Computed values

With r2SCAN, we obtain for the Mn₂TaB₄ (112) surface (space group Immm, no. 71) (remark: on (112), nearest to B) an energy of dissociatively adsorbed H₂ with adjacent fragments, using the r²SCAN functional of -0.94 eV. With r2SCAN, we obtain for the Ti₄GeN₂ (130) surface (space group Cmcm, no. 63) (remark: on (130), next to Ge and Ti) an energy of dissociatively adsorbed H₂ with adjacent fragments, using the r²SCAN functional of -1.24 eV. With r2SCAN, we obtain for the (111) surface of ScZr3Co2 (space group Fd-3m) (remark: on the Zr3Co side of (111), nearest to Co and Zr) an energy of dissociatively adsorbed H₂ with adjacent fragments, using the r²SCAN functional of -1.76 eV. Calculations on the (110) surface of Ca4ZnIn3 (space group P4/mmm) with r2SCAN (remark: on (110), nearest to In) yield an energy of dissociatively adsorbed H₂ with adjacent fragments, using the r²SCAN functional of -0.58 eV. Calculations on the Ga₂Mn (100) surface (space group P4/mmm, no. 123) with r2SCAN (remark: on (100), next to Mn) yield an energy of dissociatively adsorbed H₂ with adjacent fragments, using the r²SCAN functional of -0.67 eV. With r2SCAN, we obtain for the Ga₃CdSr (112) surface (space group I4̄m2, no. 119) (remark: on (112), next to Cd, Ga and Sr) an energy of dissociatively adsorbed H₂ with adjacent fragments, using the r²SCAN functional of -0.47 eV. With r2SCAN, we obtain for the InMgTm (112̄1) surface (space group P6̄2m, no. 189) (remark: on the MgIn side of (11−21), next to In, Mg and Tm) an energy of dissociatively adsorbed H₂ with adjacent fragments, using the r²SCAN functional of -1.17 eV. With r2SCAN, we obtain for the SnCo₂Er₂ (001) surface (space group Immm, no. 71) (remark: on (001), next to Co and Er) an energy of dissociatively adsorbed H₂ with adjacent fragments, using the r²SCAN functional of -1.12 eV. Calculations on the Ti₂ScN (100) surface (space group Cmmm, no. 65) with r2SCAN (remark: on (100), next to Sc and Ti) yield an energy of dissociatively adsorbed H₂ with adjacent fragments, using the r²SCAN functional of -2.31 eV. Calculations on the KSbO3-type Ir₃Bi₃O₁₁ (100) surface with r2SCAN (remark: on (100), next to Ir and O) yield an energy of dissociatively adsorbed H₂ with adjacent fragments, using the r²SCAN functional of -1.77 eV. Calculations on the NiTiMg (001) surface (space group P4/nmm, no. 129) with r2SCAN (remark: on (001), next to Mg and Ni) yield an energy of dissociatively adsorbed H₂ with adjacent fragments, using the r²SCAN functional of -0.43 eV. Calculations on the Ga₂Mg₄Y (131) surface (space group Cmmm, no. 65) with r2SCAN (remark: on (131), next to Ga, Mg and Y) yield an energy of dissociatively adsorbed H₂ with adjacent fragments, using the r²SCAN functional of -0.57 eV. With r2SCAN, we obtain for the B20 GaPd (100) surface (remark: on (100), next to Ga and Pd) an energy of dissociatively adsorbed H₂ with adjacent fragments, using the r²SCAN functional of 0.25 eV. With r2SCAN, we obtain for the (001) surface of YCo2Ge2 (space group I4/mmm) (remark: on the Y side of (001), next to Y) an energy of dissociatively adsorbed H₂ with adjacent fragments, using the r²SCAN functional of -0.51 eV. Calculations on the (10-11) surface of AlB2-type MnB2 (space group P6/mmm) with r2SCAN (remark: on (10−11), next to B) yield an energy of dissociatively adsorbed H₂ with adjacent fragments, using the r²SCAN functional of -1.08 eV. Calculations on the Ti₈C₃N₂ (011̄2) surface (space group R3̄m, no. 166) with r2SCAN (remark: on the Ti2C side of (01−12), next to Ti) yield an energy of dissociatively adsorbed H₂ with adjacent fragments, using the r²SCAN functional of -2.05 eV. Calculations on the (0001) surface of Sc8N5 (space group R-3m) with r2SCAN (remark: on (0001), next to Sc) yield an energy of dissociatively adsorbed H₂ with adjacent fragments, using the r²SCAN functional of -2.39 eV. With r2SCAN, we obtain for the Cu₂Mg₅Ba (103) surface (space group Immm, no. 71) (remark: on (103), next to Ba, Cu and Mg) an energy of dissociatively adsorbed H₂ with adjacent fragments, using the r²SCAN functional of -0.72 eV. Calculations on the stannite SnHgCu₂Se₄ (001) surface with r2SCAN (remark: on (001), next to Cu and Se) yield an energy of dissociatively adsorbed H₂ with adjacent fragments, using the r²SCAN functional of 1.61 eV. With r2SCAN, we obtain for the chalcopyrite BeSiAs₂ (110) surface (remark: on (110), next to As and Si) an energy of dissociatively adsorbed H₂ with adjacent fragments, using the r²SCAN functional of -1.28 eV. With r2SCAN, we obtain for the TiGdO₃ (100) surface (space group Pnma, no. 62) (remark: on (100), next to Gd and Ti) an energy of dissociatively adsorbed H₂ with adjacent fragments, using the r²SCAN functional of -1.73 eV. Calculations on the ZnAg₂SiTe₄ (110) surface (space group I4̄, no. 82) with r2SCAN (remark: on (110), next to Ag, Te and Zn) yield an energy of dissociatively adsorbed H₂ with adjacent fragments, using the r²SCAN functional of 0.11 eV. Calculations on the GeTe₂ (100) surface (space group I4̄2d, no. 122) with r2SCAN (remark: on (100), next to Ge) yield an energy of dissociatively adsorbed H₂ with adjacent fragments, using the r²SCAN functional of -0.01 eV. Calculations on the orthorhombic FeCaO₃ (010) surface with r2SCAN (remark: on the CaO side of (010), next to Ca and O) yield an energy of dissociatively adsorbed H₂ with adjacent fragments, using the r²SCAN functional of 0.30 eV. Calculations on the Zr₂Y₂N₃ (311̄) surface (space group C2/m, no. 12) with r2SCAN (remark: on (31−1), next to Y and Zr) yield an energy of dissociatively adsorbed H₂ with adjacent fragments, using the r²SCAN functional of -0.96 eV. With r2SCAN, we obtain for the chalcopyrite CuTlTe₂ (001) surface (remark: on the Te side of (001), next to Te) an energy of dissociatively adsorbed H₂ with adjacent fragments, using the r²SCAN functional of 0.22 eV. With r2SCAN, we obtain for the AuIrBa₆ (010) surface (space group C2/m, no. 12) (remark: on (010), next to Ba) an energy of dissociatively adsorbed H₂ with adjacent fragments, using the r²SCAN functional of -1.04 eV. With r2SCAN, we obtain for the (101) surface of Be2Sn2As3P (space group C2) (remark: on (101), next to As and Sn) an energy of dissociatively adsorbed H₂ with adjacent fragments, using the r²SCAN functional of -0.92 eV. Calculations on the Pt₇Mn₃ (510) surface (space group C2/m, no. 12) with r2SCAN (remark: on (510), next to Pt) yield an energy of dissociatively adsorbed H₂ with adjacent fragments, using the r²SCAN functional of -1.14 eV. With r2SCAN, we obtain for the (130) surface of Ta3GaN (space group Cmcm) (remark: on (130), next to Ga and Ta) an energy of dissociatively adsorbed H₂ with adjacent fragments, using the r²SCAN functional of -1.16 eV. With r2SCAN, we obtain for the Ga₂Ca₂O₅ (010) surface (space group Ima2, no. 46) (remark: on (010), next to Ga and O) an energy of dissociatively adsorbed H₂ with adjacent fragments, using the r²SCAN functional of -1.08 eV. With r2SCAN, we obtain for the chalcopyrite ZnSiAs₂ (110) surface (space group I4̄2d, no. 122) (remark: on (110), next to As and Si) an energy of dissociatively adsorbed H₂ with adjacent fragments, using the r²SCAN functional of -0.99 eV.